Calculated properties

According to r2SCAN, the (001) surface of Rb2PdH2 [I4/mmm] (6.3 Å film) has an IP of 1.84 eV.